Relaxed structures from a DFT study of a W vacancy near the interface of amorphous HfO2 on monolayer WSe2

They can include metastable forms and reference structures, such as a clean host or a free molecule. Learned potentials proposed many of the starting structures, and made any amorphous part.

A periodic cell (H8Hf50O104Se32W15, charge +3, net moment 1 μB), relaxed in r2SCAN+rVV10:
209
Lattice="13.1978 0 0 0 11.4296 0 0 0 20.1295" pbc="T T T"
Se 8.835 0.647 1.492
Se 12.068 0.605 1.516
Se 7.02 3.403 1.542
Se 10.434 3.478 1.481
Se 5.353 6.262 1.548
Se 8.684 6.298 1.509
Se 2.084 0.579 1.598
Se 0.461 3.445 1.576
Se 3.688 3.428 1.58
Se 2.092 6.327 1.595
Se 12.012 6.318 1.573
Se 0.452 9.163 1.567
Se 3.755 9.216 1.642
Se 10.334 9.174 1.559
Se 5.403 0.601 1.691
Se 7.056 9.235 1.692
W 8.804 2.553 3.148
W 11.993 2.481 3.223
W 3.71 5.319 3.248
W 7.046 5.336 3.191
W 0.454 5.367 3.238
W 10.336 5.361 3.192
W 5.382 8.133 3.224
W 8.697 8.142 3.215
W 11.993 8.215 3.229
W 10.448 11.115 3.193
W 2.073 2.472 3.274
W 5.32 2.528 3.251
W 2.076 8.231 3.265
W 0.439 11.048 3.269
W 3.682 11.118 3.325
Se 8.616 0.557 4.628
Se 7.087 3.402 4.832
Se 5.38 0.602 4.921
Se 11.993 0.611 4.939
Se 0.418 3.461 4.907
Se 10.363 3.462 4.889
Se 5.389 6.232 4.87
Se 2.071 6.311 4.914
Se 8.683 6.259 4.887
Se 11.969 6.31 4.898
Se 7.022 9.101 4.855
Se 0.422 9.152 4.946
Se 3.769 9.15 4.926
Se 10.307 9.188 4.873
Se 2.028 0.593 4.988
Se 3.704 3.441 4.957
H 5.663 6.855 7.128
O 5.485 3.469 7.253
H 8.502 6.922 7.43
H 2.642 5.412 7.491
H 0.355 0.281 7.588
O 3.445 5.937 7.626
O 0.11 10.772 7.661
O 0.923 2.09 7.753
O 10.988 2.519 7.824
O 6 6.413 7.915
O 3.232 9.285 7.893
O 8.385 7.691 8.001
Hf 5.967 1.751 8.133
O 4.026 0.993 8.223
O 7.981 1.359 8.44
O 13.133 5.062 8.39
O 1.059 7.742 8.48
Hf 12.689 3.196 8.64
Hf 4.972 4.726 8.742
Hf 3.043 7.586 8.936
O 11.89 8.641 8.861
O 10.668 6.38 8.998
O 6.024 11.185 8.974
Hf 2.391 1.873 9.057
O 3.197 3.753 9.217
Hf 0.517 9.647 9.214
Hf 4.093 10.465 9.236
Hf 9.984 8.249 9.334
Hf 9.915 2.025 9.364
Hf 12.743 6.696 9.497
Hf 6.828 7.508 9.525
O 5.096 8.564 9.464
O 8.787 3.773 9.61
O 2.071 11.325 9.63
O 5.796 2.913 9.727
O 9.878 11.23 9.748
O 8.11 9.202 9.857
Hf 7.822 11.235 9.899
O 0.847 2.949 10.244
O 6.443 5.488 10.163
O 3.989 6.081 10.185
O 11.702 1.397 10.33
O 11.358 3.724 10.327
O 2.359 8.999 10.373
Hf 9.943 5.207 10.605
O 1.491 6.237 10.605
O 8.816 7.036 10.758
O 13.093 10.721 10.933
Hf 7.309 3.359 11.033
Hf 2.286 4.451 10.991
O 8.388 1.48 11.082
O 3.05 1.787 11.116
O 13.138 8.178 11.059
O 10.488 9.004 11.219
O 11.619 6.16 11.342
O 4.238 10.752 11.354
Hf 11.163 11.136 11.413
O 6.42 7.819 11.637
O 7.074 10.509 11.699
Hf 1.787 11.287 11.733
Hf 12.617 2.725 11.849
Hf 5.177 6.085 11.87
Hf 1.741 7.841 11.986
O 8.873 4.351 12.125
Hf 8.448 8.759 12.111
O 6.317 1.948 12.311
Hf 4.429 1.291 12.448
O 0.865 4.266 12.429
O 3.732 4.672 12.362
O 3.799 7.823 12.41
O 6.339 4.494 12.518
Hf 11.723 7.719 12.614
Hf 5.256 9.375 12.568
O 0.771 1.352 12.704
O 11.276 1.281 12.793
O 9.373 10.694 12.901
O 1.461 9.657 12.979
Hf 7.656 0.543 13.145
O 2.975 0.247 13.395
O 11.799 3.762 13.413
O 0.479 7.199 13.488
O 9.783 8.106 13.54
O 11.926 9.655 13.509
O 5.604 11.314 13.597
O 7.126 8.963 13.738
O 8.559 2.276 13.825
Hf 7.852 4.26 13.931
O 3.744 2.541 13.979
O 5.184 6.334 14.032
O 8.009 6.262 14.095
Hf 0.079 5.132 14.198
O 11.489 6.271 14.151
Hf 10.535 2.429 14.288
Hf 4.273 4.427 14.444
Hf 1.929 1.655 14.474
O 2.619 5.629 14.598
O 4.718 9.032 14.597
Hf 0.457 9.648 14.771
Hf 10.291 10.032 14.798
O 0.725 3.231 14.912
O 6.236 3.925 15.087
Hf 6.607 7.533 15.067
O 7.672 11.351 15.127
O 9.607 4.288 15.173
Hf 9.786 6.512 15.174
Hf 3.398 7.347 15.248
O 10.184 0.659 15.333
O 1.312 11.342 15.408
Hf 5.61 10.739 15.536
O 1.829 8.563 15.757
O 12.049 10.362 15.893
O 10.223 8.347 15.978
O 11.506 2.591 16.131
O 13.079 5.233 16.262
O 7.931 6.873 16.433
O 5.116 7.106 16.371
O 2.321 2.102 16.507
O 6.045 1.145 16.64
O 4.212 4.05 16.56
O 6.612 9.321 16.578
O 4.008 11.052 16.83
Hf 8.342 0.743 16.928
O 8.13 2.831 16.905
Hf 0.213 3.243 16.942
Hf 11.42 0.527 17.134
Hf 6.186 3.368 17.051
O 2.861 6.654 17.08
O 10.162 5.841 17.16
O 12.683 7.944 17.216
O 9.691 10.551 17.157
Hf 10.075 3.698 17.285
Hf 1.954 0.155 17.415
O 0.102 1.174 17.602
Hf 1.538 7.995 17.872
Hf 10.794 8.796 17.89
O 9.985 1.644 18.01
O 6.44 5.12 18.037
Hf 3.205 3.123 18.096
Hf 12.309 6.068 18.122
Hf 4.689 6.462 18.185
O 11.851 4.031 18.263
Hf 8.15 6.399 18.291
O 1.387 9.954 18.347
Hf 5.079 0.494 18.412
O 1.401 3.747 18.435
O 7.321 0.001 18.51
Hf 7.021 9.386 18.518
O 8.806 8.351 18.648
O 5.216 2.573 18.675
O 11.798 10.458 18.681
O 3.108 1.122 18.816
H 12.765 10.32 18.791
O 6.398 7.458 18.923
O 8.958 4.526 18.97
O 0.795 6.583 19.05
O 3.547 8.028 19.006
O 3.581 4.992 19.174
H 2.651 5.304 19.213
O 11.096 7.271 19.174
H 4.045 8.867 19.178
O 5.253 10.101 19.23
H 8.316 3.919 19.36

A periodic cell (H8Hf50O104Se32W15, charge +3, net moment 1 μB), relaxed in r2SCAN+rVV10:
209
Lattice="13.1978 0 0 0 11.4296 0 0 0 20.1295" pbc="T T T"
Se 12.01 0.549 1.52
Se 10.374 3.406 1.485
Se 5.3 6.19 1.521
Se 8.637 6.225 1.496
Se 1.99 0.532 1.571
Se 8.714 0.514 1.629
Se 6.967 3.326 1.563
Se 0.395 3.385 1.572
Se 3.615 3.379 1.565
Se 11.964 6.249 1.571
Se 2.027 6.262 1.589
Se 0.393 9.098 1.563
Se 3.675 9.147 1.618
Se 10.291 9.114 1.569
Se 6.995 9.157 1.704
Se 5.314 0.52 1.763
W 11.931 2.422 3.237
W 8.773 2.497 3.172
W 0.383 5.29 3.244
W 3.663 5.279 3.245
W 6.993 5.289 3.19
W 10.28 5.289 3.2
W 5.295 8.043 3.202
W 8.675 8.046 3.212
W 11.95 8.16 3.238
W 10.446 11.057 3.226
W 2.022 2.41 3.274
W 5.222 2.509 3.266
W 2.021 8.169 3.264
W 0.379 10.982 3.277
W 3.541 11.054 3.303
Se 8.631 0.514 4.697
Se 6.98 9.138 4.719
Se 7.026 3.345 4.832
Se 5.29 0.559 4.862
Se 0.363 3.4 4.919
Se 10.315 3.407 4.917
Se 2.01 6.25 4.912
Se 5.341 6.186 4.879
Se 8.627 6.192 4.899
Se 11.92 6.243 4.904
Se 3.713 9.095 4.916
Se 10.265 9.113 4.886
Se 1.966 0.54 5.01
Se 11.964 0.557 4.978
Se 3.622 3.406 4.972
Se 0.375 9.085 4.96
H 5.631 6.921 7.125
O 5.476 3.507 7.246
H 8.506 6.952 7.419
H 2.639 5.468 7.471
H 0.355 0.324 7.591
O 3.444 5.987 7.616
O 0.927 2.12 7.749
O 0.112 10.813 7.655
O 10.996 2.553 7.816
O 5.99 6.469 7.896
O 3.24 9.325 7.885
O 8.388 7.727 7.982
Hf 5.973 1.803 8.144
O 4.032 1.035 8.2
O 7.986 1.406 8.431
O 13.14 5.1 8.381
O 1.064 7.783 8.47
Hf 12.697 3.233 8.63
Hf 4.968 4.775 8.726
O 11.893 8.678 8.848
Hf 3.044 7.63 8.931
Hf 2.399 1.914 9.047
O 10.673 6.416 8.985
O 6.028 11.231 8.964
O 3.199 3.796 9.202
Hf 0.518 9.687 9.206
Hf 4.097 10.508 9.224
Hf 9.989 8.285 9.317
Hf 9.928 2.067 9.36
Hf 12.748 6.735 9.486
Hf 6.831 7.55 9.51
O 5.099 8.609 9.463
O 8.793 3.815 9.598
O 2.08 11.367 9.618
O 5.794 2.962 9.727
O 9.886 11.275 9.737
O 8.116 9.243 9.836
Hf 7.831 11.275 9.884
O 6.445 5.535 10.14
O 0.854 2.991 10.234
O 3.988 6.118 10.174
O 11.714 1.435 10.321
O 11.36 3.759 10.315
O 2.357 9.044 10.366
Hf 9.95 5.247 10.595
O 1.494 6.28 10.596
O 8.82 7.075 10.742
O 13.101 10.76 10.924
Hf 7.319 3.4 11.022
Hf 2.292 4.492 10.979
O 13.139 8.218 11.047
O 8.393 1.519 11.072
O 3.057 1.831 11.103
O 10.491 9.043 11.202
O 11.626 6.198 11.329
O 4.237 10.795 11.34
Hf 11.17 11.174 11.404
O 6.427 7.857 11.622
O 7.078 10.548 11.679
Hf 1.796 11.323 11.722
Hf 12.626 2.763 11.839
Hf 5.181 6.123 11.856
Hf 1.74 7.882 11.978
O 8.884 4.388 12.115
Hf 8.452 8.799 12.094
O 6.321 1.992 12.299
O 3.741 4.704 12.349
Hf 4.432 1.337 12.438
O 0.873 4.307 12.418
O 3.802 7.861 12.39
O 6.353 4.54 12.497
Hf 5.258 9.414 12.545
Hf 11.722 7.759 12.601
O 0.777 1.39 12.692
O 11.281 1.321 12.781
O 9.376 10.734 12.883
O 1.463 9.697 12.971
Hf 7.66 0.583 13.125
O 2.981 0.287 13.385
O 11.808 3.801 13.401
O 0.477 7.248 13.482
O 9.781 8.143 13.522
O 11.924 9.697 13.493
O 5.609 11.354 13.573
O 7.127 9.003 13.72
O 8.559 2.314 13.811
Hf 7.852 4.296 13.919
O 3.744 2.581 13.97
O 5.182 6.37 14.015
O 8.009 6.299 14.082
O 11.489 6.311 14.136
Hf 0.085 5.174 14.187
Hf 10.537 2.472 14.272
Hf 4.265 4.468 14.435
Hf 1.931 1.691 14.467
O 2.612 5.673 14.577
O 4.718 9.07 14.574
Hf 0.453 9.68 14.761
Hf 10.286 10.075 14.785
O 0.734 3.272 14.905
Hf 6.606 7.571 15.046
O 6.231 3.965 15.068
O 7.677 11.382 15.105
O 9.612 4.326 15.152
Hf 9.785 6.55 15.158
Hf 3.399 7.388 15.232
O 10.183 0.704 15.316
O 1.31 11.376 15.397
Hf 5.61 10.778 15.508
O 1.836 8.605 15.743
O 12.045 10.406 15.877
O 10.222 8.386 15.959
O 11.509 2.631 16.116
O 13.079 5.275 16.246
O 7.927 6.924 16.418
O 5.117 7.145 16.352
O 2.335 2.133 16.496
O 6.042 1.186 16.604
O 4.212 4.093 16.551
O 6.605 9.358 16.553
O 4.01 11.082 16.81
Hf 8.344 0.785 16.899
O 8.13 2.873 16.879
Hf 0.21 3.292 16.933
Hf 6.187 3.407 17.032
Hf 11.421 0.571 17.116
O 10.142 5.875 17.142
O 2.863 6.686 17.061
O 9.688 10.593 17.131
O 12.686 7.991 17.185
Hf 10.076 3.738 17.27
Hf 1.949 0.192 17.404
O 0.104 1.216 17.587
Hf 1.541 8.033 17.852
Hf 10.8 8.843 17.867
O 9.983 1.684 17.991
O 6.447 5.161 18.016
Hf 3.208 3.156 18.086
Hf 12.306 6.123 18.106
O 11.851 4.08 18.243
Hf 4.691 6.496 18.164
Hf 8.16 6.438 18.272
O 1.385 9.991 18.335
Hf 5.08 0.527 18.375
O 1.405 3.779 18.425
O 7.318 0.038 18.474
Hf 7.022 9.423 18.484
O 8.8 8.398 18.634
O 5.224 2.599 18.657
O 11.797 10.505 18.664
O 3.114 1.151 18.806
H 12.764 10.366 18.779
O 6.396 7.499 18.912
O 8.958 4.558 18.955
O 0.795 6.621 19.02
O 3.557 8.074 18.964
O 11.087 7.324 19.138
O 3.59 5.023 19.16
H 2.661 5.335 19.209
H 4.051 8.908 19.16
O 5.267 10.152 19.237
H 8.315 3.952 19.346

A periodic cell (H8Hf50O104Se32W15, charge +4), relaxed in r2SCAN+rVV10:
209
Lattice="13.1978 0 0 0 11.4296 0 0 0 20.1295" pbc="T T T"
Se 12.031 0.558 1.491
Se 10.405 3.44 1.455
Se 5.309 6.176 1.518
Se 8.653 6.245 1.499
Se 2.005 0.527 1.555
Se 6.976 3.346 1.552
Se 0.408 3.384 1.578
Se 3.63 3.37 1.555
Se 2.043 6.255 1.585
Se 11.982 6.273 1.576
Se 0.417 9.103 1.552
Se 3.688 9.133 1.614
Se 10.298 9.119 1.559
Se 5.32 0.511 1.749
Se 6.972 9.121 1.711
Se 8.579 0.474 1.974
W 11.923 2.417 3.24
W 8.823 2.672 3.183
W 0.402 5.293 3.242
W 3.678 5.263 3.247
W 7.011 5.294 3.196
W 10.292 5.306 3.203
W 5.286 8.007 3.212
W 8.694 8.056 3.219
W 11.974 8.193 3.24
W 10.593 11.029 3.238
W 2.045 2.399 3.269
W 5.242 2.522 3.261
W 2.03 8.165 3.263
W 0.394 10.978 3.277
W 3.545 11.047 3.29
Se 8.569 0.494 4.439
Se 6.959 9.104 4.734
Se 5.351 0.521 4.797
Se 0.382 3.398 4.911
Se 7.028 3.364 4.855
Se 2.027 6.241 4.914
Se 5.345 6.164 4.894
Se 8.644 6.21 4.908
Se 11.944 6.266 4.9
Se 3.72 9.092 4.917
Se 10.28 9.115 4.907
Se 1.996 0.534 5.015
Se 12 0.567 5.017
Se 3.64 3.387 4.977
Se 10.352 3.442 4.96
Se 0.402 9.091 4.972
O 5.477 3.505 7.233
H 5.586 6.972 7.159
H 8.511 6.928 7.444
H 2.627 5.449 7.503
H 0.363 0.315 7.592
O 3.432 5.977 7.606
O 0.117 10.803 7.632
O 0.922 2.12 7.737
O 10.991 2.544 7.8
O 5.974 6.482 7.89
O 3.253 9.311 7.868
O 8.386 7.72 7.981
O 4.024 1.033 8.178
Hf 5.965 1.802 8.151
O 7.981 1.394 8.405
O 13.133 5.097 8.366
O 1.057 7.784 8.459
Hf 12.691 3.231 8.628
Hf 4.965 4.778 8.723
O 11.887 8.679 8.839
Hf 3.036 7.625 8.929
Hf 2.396 1.914 9.039
O 10.668 6.416 8.978
O 6.018 11.237 8.972
O 3.197 3.795 9.194
Hf 0.509 9.684 9.205
Hf 4.09 10.503 9.219
Hf 9.984 8.286 9.319
Hf 9.922 2.066 9.358
Hf 12.743 6.732 9.477
Hf 6.827 7.552 9.513
O 5.096 8.611 9.468
O 8.788 3.815 9.59
O 2.075 11.366 9.607
O 5.788 2.966 9.723
O 9.883 11.275 9.732
O 8.112 9.243 9.831
Hf 7.826 11.273 9.881
O 6.444 5.533 10.134
O 0.851 2.99 10.227
O 3.987 6.114 10.166
O 11.709 1.437 10.315
O 11.355 3.759 10.304
O 2.354 9.043 10.352
Hf 9.945 5.248 10.59
O 1.494 6.28 10.582
O 8.818 7.076 10.741
O 13.097 10.763 10.917
Hf 7.315 3.406 11.02
Hf 2.288 4.492 10.976
O 13.137 8.219 11.037
O 8.39 1.524 11.054
O 3.055 1.829 11.094
O 10.488 9.045 11.201
O 11.623 6.199 11.322
O 4.228 10.794 11.336
Hf 11.166 11.175 11.402
O 6.426 7.856 11.623
O 7.078 10.548 11.677
Hf 1.795 11.329 11.716
Hf 12.623 2.764 11.838
Hf 5.176 6.124 11.854
Hf 1.737 7.883 11.971
O 8.879 4.389 12.11
Hf 8.45 8.8 12.096
O 6.322 1.992 12.294
O 3.734 4.708 12.347
Hf 4.431 1.34 12.433
O 0.868 4.31 12.414
O 3.798 7.861 12.382
O 6.348 4.543 12.497
Hf 5.253 9.415 12.54
Hf 11.72 7.757 12.597
O 0.775 1.395 12.689
O 11.278 1.322 12.778
O 9.374 10.735 12.884
O 1.464 9.699 12.962
Hf 7.657 0.582 13.127
O 2.978 0.291 13.38
O 11.806 3.8 13.403
O 0.476 7.247 13.472
O 9.781 8.144 13.524
O 11.924 9.697 13.489
O 5.604 11.355 13.569
O 7.124 9.006 13.721
O 8.561 2.314 13.807
Hf 7.85 4.295 13.917
O 3.743 2.583 13.967
O 5.178 6.371 14.014
O 8.007 6.298 14.085
O 11.488 6.311 14.136
Hf 0.083 5.174 14.188
Hf 10.536 2.47 14.274
Hf 4.263 4.47 14.433
Hf 1.929 1.694 14.463
O 2.609 5.673 14.581
O 4.712 9.071 14.57
Hf 0.455 9.688 14.752
Hf 10.289 10.071 14.781
O 0.732 3.276 14.909
Hf 6.601 7.572 15.041
O 6.229 3.96 15.068
O 7.67 11.388 15.107
O 9.608 4.325 15.158
Hf 9.784 6.55 15.158
Hf 3.391 7.39 15.232
O 10.181 0.701 15.32
O 1.31 11.38 15.396
Hf 5.604 10.779 15.503
O 1.822 8.603 15.745
O 12.046 10.401 15.879
O 10.221 8.385 15.962
O 11.506 2.63 16.122
O 13.07 5.275 16.255
O 7.923 6.934 16.418
O 5.112 7.15 16.351
O 2.332 2.134 16.498
O 6.045 1.181 16.616
O 4.212 4.1 16.556
O 6.598 9.365 16.557
O 4.007 11.083 16.812
Hf 8.341 0.779 16.907
O 8.129 2.87 16.893
Hf 0.208 3.291 16.936
Hf 6.184 3.402 17.03
Hf 11.419 0.569 17.116
O 2.856 6.688 17.064
O 9.687 10.59 17.141
O 10.135 5.878 17.152
O 12.676 7.987 17.204
Hf 10.073 3.734 17.273
Hf 1.944 0.191 17.402
O 0.102 1.214 17.592
Hf 1.533 8.031 17.855
Hf 10.791 8.842 17.87
O 9.984 1.681 18.001
O 6.449 5.156 18.017
Hf 3.204 3.156 18.084
Hf 12.299 6.119 18.114
Hf 4.688 6.489 18.157
O 11.845 4.078 18.256
Hf 8.159 6.435 18.265
O 1.386 9.989 18.344
Hf 5.075 0.525 18.376
O 1.402 3.776 18.433
O 7.324 0.034 18.497
Hf 7.012 9.418 18.484
O 8.794 8.397 18.645
O 5.219 2.597 18.663
O 11.797 10.501 18.673
O 3.11 1.149 18.811
H 12.764 10.358 18.772
O 6.389 7.493 18.919
O 8.952 4.554 18.971
O 0.788 6.622 19.037
O 3.552 8.062 18.98
O 3.586 5.021 19.169
H 2.655 5.333 19.205
O 11.082 7.324 19.159
H 4.047 8.9 19.159
H 8.282 3.949 19.314
O 5.264 10.156 19.256

A periodic cell (H8Hf50O104Se32W15, charge +2, net moment 2 μB), relaxed in r2SCAN+rVV10:
209
Lattice="13.1978 0 0 0 11.4296 0 0 0 20.1295" pbc="T T T"
Se 12.049 0.635 1.544
Se 10.423 3.493 1.505
Se 5.34 6.274 1.536
Se 8.69 6.311 1.51
Se 2.054 0.611 1.599
Se 8.764 0.634 1.574
Se 7.018 3.415 1.559
Se 0.447 3.475 1.581
Se 3.675 3.452 1.583
Se 2.072 6.348 1.594
Se 12.015 6.336 1.58
Se 0.438 9.188 1.578
Se 3.724 9.234 1.625
Se 7.043 9.219 1.644
Se 10.331 9.205 1.576
Se 5.381 0.613 1.698
W 11.988 2.516 3.245
W 8.802 2.565 3.177
W 3.7 5.356 3.246
W 7.04 5.362 3.188
W 10.338 5.376 3.206
W 5.371 8.156 3.201
W 8.687 8.162 3.212
W 11.987 8.243 3.245
W 10.435 11.146 3.228
W 2.069 2.499 3.281
W 5.305 2.558 3.263
W 0.431 5.38 3.256
W 2.077 8.251 3.269
W 0.429 11.073 3.283
W 3.658 11.141 3.307
Se 8.669 0.616 4.745
Se 7.076 3.439 4.838
Se 7.014 9.152 4.817
Se 5.392 0.64 4.904
Se 0.416 3.487 4.931
Se 10.359 3.493 4.912
Se 2.062 6.338 4.918
Se 5.382 6.274 4.86
Se 8.676 6.282 4.883
Se 11.966 6.333 4.915
Se 3.771 9.18 4.914
Se 10.298 9.203 4.885
Se 2.037 0.619 4.994
Se 12 0.639 4.962
Se 3.686 3.479 4.956
Se 0.421 9.171 4.956
H 5.715 6.801 7.094
O 5.477 3.47 7.259
H 2.664 5.437 7.433
H 8.489 6.959 7.391
H 0.344 0.294 7.589
O 3.461 5.949 7.631
O 0.091 10.789 7.684
O 0.92 2.085 7.76
O 10.983 2.522 7.824
O 6.024 6.393 7.911
O 3.195 9.301 7.908
O 8.381 7.707 7.992
Hf 5.965 1.751 8.119
O 4.024 0.994 8.226
O 7.978 1.365 8.439
O 13.128 5.059 8.404
O 1.055 7.739 8.481
Hf 12.686 3.19 8.635
Hf 4.973 4.724 8.74
Hf 3.038 7.588 8.934
O 11.889 8.642 8.859
O 10.664 6.383 8.992
O 6.023 11.183 8.964
Hf 2.389 1.875 9.057
O 3.194 3.755 9.217
Hf 0.522 9.649 9.207
Hf 4.089 10.469 9.232
Hf 9.983 8.252 9.32
Hf 9.912 2.029 9.36
O 5.091 8.561 9.437
Hf 12.739 6.699 9.495
Hf 6.827 7.508 9.51
O 8.781 3.776 9.604
O 2.07 11.329 9.635
O 5.796 2.908 9.723
O 9.875 11.236 9.741
O 8.108 9.207 9.851
Hf 7.818 11.239 9.89
O 0.846 2.951 10.242
O 6.441 5.489 10.166
O 3.989 6.088 10.184
O 11.709 1.396 10.316
O 11.347 3.72 10.327
O 2.354 9.002 10.383
Hf 9.938 5.209 10.597
O 1.491 6.243 10.605
O 8.809 7.039 10.745
O 13.09 10.718 10.931
Hf 7.303 3.359 11.027
Hf 2.284 4.455 10.984
O 8.384 1.482 11.079
O 3.047 1.79 11.115
O 13.134 8.177 11.059
O 10.484 9.008 11.207
O 11.613 6.161 11.337
O 4.238 10.752 11.349
Hf 11.162 11.139 11.402
O 6.412 7.826 11.623
O 7.068 10.513 11.69
Hf 1.781 11.281 11.734
Hf 12.616 2.725 11.841
Hf 5.176 6.087 11.865
Hf 1.736 7.843 11.989
O 8.867 4.358 12.117
Hf 8.444 8.763 12.097
O 6.311 1.947 12.303
Hf 4.424 1.29 12.444
O 0.863 4.267 12.42
O 3.731 4.671 12.353
O 3.795 7.827 12.413
O 6.332 4.491 12.513
Hf 11.715 7.723 12.607
Hf 5.255 9.378 12.566
O 0.766 1.349 12.697
O 11.269 1.287 12.777
O 9.369 10.698 12.887
O 1.45 9.656 12.984
Hf 7.652 0.545 13.136
O 2.971 0.244 13.392
O 11.795 3.766 13.399
O 0.471 7.201 13.487
O 9.774 8.106 13.523
O 11.918 9.655 13.506
O 5.602 11.316 13.593
O 7.126 8.966 13.726
O 8.551 2.281 13.81
Hf 7.846 4.264 13.924
O 3.739 2.541 13.971
O 5.185 6.336 14.025
O 8.001 6.266 14.083
O 11.48 6.273 14.138
Hf 0.072 5.136 14.185
Hf 10.527 2.438 14.275
Hf 4.272 4.426 14.435
Hf 1.924 1.655 14.471
O 2.62 5.629 14.582
O 4.723 9.034 14.593
Hf 0.444 9.639 14.78
Hf 10.278 10.044 14.79
O 0.72 3.231 14.899
O 6.233 3.928 15.078
Hf 6.606 7.542 15.063
O 7.675 11.354 15.115
O 9.603 4.291 15.151
Hf 9.777 6.517 15.162
Hf 3.403 7.345 15.236
O 10.184 0.672 15.312
O 1.302 11.34 15.401
Hf 5.61 10.744 15.534
O 1.845 8.568 15.739
O 12.037 10.374 15.884
O 10.215 8.355 15.959
O 11.501 2.602 16.115
O 13.08 5.241 16.237
O 7.929 6.88 16.422
O 5.119 7.108 16.361
O 2.326 2.106 16.492
O 4.212 4.051 16.546
O 6.044 1.149 16.626
O 6.613 9.329 16.573
O 4.004 11.061 16.816
Hf 8.336 0.753 16.919
O 8.127 2.841 16.884
Hf 0.207 3.257 16.931
Hf 6.187 3.382 17.048
Hf 11.416 0.543 17.119
O 10.15 5.84 17.133
O 2.864 6.651 17.062
O 9.685 10.566 17.13
O 12.692 7.963 17.166
Hf 10.071 3.709 17.273
Hf 1.951 0.165 17.407
O 0.099 1.188 17.584
Hf 1.546 8.001 17.851
Hf 10.801 8.816 17.866
O 9.979 1.654 17.993
O 6.442 5.133 18.023
Hf 3.204 3.133 18.087
Hf 12.307 6.094 18.095
O 11.852 4.049 18.236
Hf 4.689 6.475 18.179
Hf 8.156 6.415 18.286
O 1.381 9.962 18.324
Hf 5.076 0.504 18.402
O 1.401 3.756 18.415
O 7.318 0.014 18.499
Hf 7.02 9.398 18.521
O 8.805 8.369 18.62
O 5.217 2.583 18.662
O 11.793 10.48 18.663
O 3.107 1.132 18.803
H 12.757 10.345 18.793
O 6.399 7.47 18.903
O 8.962 4.54 18.953
O 0.795 6.588 19.006
O 3.549 8.051 18.963
O 11.091 7.293 19.12
O 3.584 4.998 19.156
H 2.657 5.314 19.218
H 4.041 8.887 19.162
O 5.244 10.114 19.209
H 8.345 3.938 19.389
